First-principles data

Formula	Symmetry	System	Theory	Result
zinc-blende InAs	F-43m	P_As, neutral	DFT (r2SCAN)	P–In distance to the 4 nearest In neighbors 2.60 Å
wurtzite InN	-	P_N, neutral	hybrid DFT (HSE06)	P–In distance to the 3 nearest In neighbors 2.41 Å; spring constant along the P–In axis for each of the 3 nearest In atoms 9.5 eV/Å²; separation between phosphorus and its 4th closest neighboring indium atom 2.44 Å; k_stretch(P–In) for the 4th nearest In 8.4 eV/Å²